{"formula": "C49 titanium disilicide", "sg": "Cmcm", "xc": "GGA-PBE", "near-Fermi-level density of states (DOS, window half-width ≈ 0.4 eV) [states/eV per atom]": 0.281}
{"formula": "Na3Bi", "sg": "Fm-3m", "case": "(110) surface, 10.7 Å film", "xc": "GGA-PBEsol", "γ_surf [J/m²]": 0.35}
{"formula": "Sn2Si3C4Ge", "sg": "Cm", "case": "N substituting for C (site 3 of 4), 1 in 12", "xc": "GGA-PBEsol", "near-Fermi-level density of states (DOS, window half-width ≈ 0.4 eV) [states/eV per atom]": 0.159}
{"formula": "hafnium dioxide", "sg": "Pca2_1", "xc": "HSE", "calculated electronic band gap [eV]": 6.04, "lab value": "HfO2 (phase not stated): band gap 5.8 eV (approximate value)"}
{"formula": "Co1 Lu1 Se1 Te1", "sg": "P3m1", "xc": "revPBE", "remark": "doubtful: it includes the strain energy of another functional's geometry", "formation energy per atom [eV per atom]": -0.50}
{"formula": "Cd2 S1 Se2 Te1 Zn2", "sg": "Pmm2", "xc": "PET-MAD-S 1.6 (machine-learned potential)", "mean atomic volume [Å^3/atom]": 26.2}
{"formula": "MgGeN2", "sg": "P3m1", "case": "(11-20) surface, 9.6 Å film", "xc": "GGA-PBEsol", "average nearest-neighbor distance ⟨dNN⟩ [Å]": 1.856, "film thickness t from the outermost nuclear positions [Å]": 8.547, "minimum atomic pair distance r_min [Å]": 1.730}
{"formula": "Nb1 S4 W1", "sg": "Cm", "case": "two-dimensional structure, 2 layers thick", "xc": "rev-vdW-DF2", "energy of cleavage [J/m²]": 0.43}
{"formula": "hafnium orthosilicate", "sg": "Cmmm", "case": "Sb_Si, 1 out of 4", "xc": "GGA-PBEsol", "remark": "doubtful", "substitution energy E_sub [eV]": 3.94}
{"formula": "hexagonal Ag2O", "sg": "P-3m1", "case": "(11-20) surface, 6.2 Å film", "xc": "r²SCAN", "average nearest-neighbor distance ⟨dNN⟩ [Å]": 2.234, "film thickness t from the outermost nuclear positions [Å]": 4.683, "minimum atomic pair distance r_min [Å]": 2.220}
{"formula": "GaAlTe2", "case": "neutral Al-on-Ga antisite in a sheet, under -0.8% of biaxial strain in its plane, 36-atom cell", "xc": "GGA-PBEsol", "remark": "doubtful", "electron affinity χ [eV]": 3.64}
{"formula": "ordered In0.5Al0.5N", "sg": "P3m1", "case": "Al_In×, supercell of 36 atoms", "xc": "HSE", "calculated widest band gap in the vicinity of the Fermi level [eV]": 2.268, "calculated E_LUMO − E_HOMO [eV]": 2.268, "lab value": "In0.5Al0.5N (alloy, wurtzite, P63mc): optical gap 2.56 eV (film, sputtered on sapphire, degenerate n-type 10^20-10^21 cm-3, Burstein-Moss shifted)"}